{"formula": "CaGa2O4", "sg": "P2/c", "xc": "DFT-r2SCAN", "net magnetic moment [μB/atom]": 0.00}
{"formula": "Ca3Ag2Si4", "sg": "P-62m, #189", "case": "(10-10) surface plane", "xc": "DFT-r2SCAN", "work function [eV]": 3.59}